compound, system, method, remark, result
Si(100)-(2×1):H with one H bonded to each Si of every dimer, "band of the rock of CH2 bonded to C and Si (mixed with the symmetric Si-O stretch of O bonded to C and Si; 2 modes per cell) at the reacting site after the step Si-H* + Si(nPr)(OMe)3 → Si-Si(nPr)(OMe)2* + MeOH, lateral cell size 1.2 nm²", rev-vdW-DF2, not checked against measurements; the product may have lower forms, out-of-plane IR intensity per cell 30 km/mol
"trimethylsilylated α-cristobalite SiO2(101) (2.4 OSiMe3/nm², 2.4 OH/nm²)", "band of the rock of CH3 bonded to Si (mixed with the antisymmetric Si-C stretch of CH3 bonded to Si; skeletal bend at Si bonded to three C and O; the 2nd highest in wavenumber of 3 such; 8 modes per cell), lateral cell size 1.6 nm²", PBEsol, "not checked against measurements; one of several forms of this termination; rough, from few k-points", IR intensity per cell summed over both in-plane directions 270 km/mol